| Formula | Space group | Theory | Remark | Volume [Å³ per atom] |
|---|---|---|---|---|
| MgMnSe2 | P4/mmm | HSE06 | not the ground state | 20.5 |
| In<sub>4</sub>BP<sub>5</sub> | R3m | HSE12 | - | 22.8 |